Calculated properties

AlInPd₂ in Fm-3m | r²SCAN | minimum plasma energy over polarizations: 8.24 eV | second-highest principal plasma energy divided by the highest: 1 | solar absorptance of a flat surface: 27 % | visible light transmittance of a film 200 nm thick: 0.00 % | −ε′/ε″ (555 nm): 0.00 | optical reflectivity at a wavelength of 555 nm: 24 %
ZrNi2Be3 in P6/mmm, wavelength: 539, thickness: 10 | r²SCAN+rVV10 | minimum plasma energy over polarizations: 3.72 eV | second-highest principal plasma energy divided by the highest: 0.57 | optical reflectivity at a wavelength of 539 nm: 53 % | −ε′/ε″ (539 nm): 0.27 | perceptual lightness L*: 79 | a* value: 3
CoCu₃Y₄ in Pm, wavelength: 555, thickness: 200 | r²SCAN | minimum plasma energy over polarizations: 1.88 eV | second-highest principal plasma energy divided by the highest: 0.82 | optical reflectivity at a wavelength of 555 nm: 57 % | −ε′/ε″ (555 nm): 0.42 | perceptual lightness L*: 80.1 | a* value: 0.00
MgO₆Sb₃ in R-3 | r²SCAN+rVV10 | minimum plasma energy over polarizations: 0.71 eV | second-highest principal plasma energy divided by the highest: 1 | solar absorptance of a flat surface: 79 % | visible light transmittance of a film 10 nm thick: 75 % | −ε′/ε″ (633 nm): 0.00 | optical reflectivity at a wavelength of 633 nm: 18 %
MnNb₃S₆ in P6₃22 | r²SCAN | minimum plasma energy over polarizations: 1.11 eV | second-highest principal plasma energy divided by the highest: 1 | solar absorptance of a flat surface: 66 % | visible light transmittance of a film 10 nm thick: 36 % | −ε′/ε″ (633 nm): 0.00 | optical reflectivity at a wavelength of 633 nm: 38 %
Li₂O₆Ti₃ in Fddd | r²SCAN | minimum plasma energy over polarizations: 1.32 eV | second-highest principal plasma energy divided by the highest: 0.96 | solar absorptance of a flat surface: 61 % | visible light transmittance of a film 10 nm thick: 95 % | −ε′/ε″ (633 nm): 0.00 | optical reflectivity at a wavelength of 633 nm: 1 %
Sr4PtCu3 in Pmm2, wavelength: 633, thickness: 10 | GGA-PBEsol | minimum plasma energy over polarizations: 2.45 eV | second-highest principal plasma energy divided by the highest: 0.78 | optical reflectivity at a wavelength of 633 nm: 57 % | −ε′/ε″ (633 nm): 0.49 | perceptual lightness L*: 78 | a* value: 1
cubic perovskite BaMoO₃ in Pm-3m, wavelength: 633, thickness: 10 | GGA-PBEsol | minimum plasma energy over polarizations: 5.51 eV | second-highest principal plasma energy divided by the highest: 1 | optical transmission window width above the lowest-energy plasmon: 1.12 eV | optical reflectivity at a wavelength of 633 nm: 85 % | −ε′/ε″ (633 nm): 5.44 | perceptual lightness L*: 71
N₄Ta₃Zr in Pm-3m, wavelength: 633, thickness: 10 | GGA-PBEsol | minimum plasma energy over polarizations: 10.15 eV | second-highest principal plasma energy divided by the highest: 1 | optical reflectivity at a wavelength of 633 nm: 91 % | −ε′/ε″ (633 nm): 3.96 | perceptual lightness L*: 96 | a* value: -2